{"formula": "Fe₂Pt₃Pd₇", "sg": "C2/m", "case": "under +1.8% shear between [010] and [100]", "xc": "r2SCAN", "net magnetization [μB/atom]": 0.82}
{"formula": "K₃MoS₄", "sg": "I4̄3m", "xc": "vdW-DF-cx", "net magnetization [μB/atom]": 0.09}
{"formula": "TiCoCu", "sg": "I4mm", "case": "under biaxial strain of +2.4% in the (001) plane, other dimensions fixed", "xc": "PBEsol", "net magnetization [μB/atom]": 0.13}
{"formula": "RuMnIr₆", "sg": "P4/mmm", "xc": "PBEsol", "net magnetization [μB/atom]": 0.00}